compound, space group, method, remark, calculated bandgap [eV]
S4SnV, #10, HSE, not the ground state, 0.00